{"compound": "HfO₆Ta₂(100) slab", "space_group": "#139", "system": "7.1 Å thick film", "method": "revPBE", "remark": "doubtful: it includes the strain energy of another functional's geometry", "specific surface energy [J m-2]": 0.6}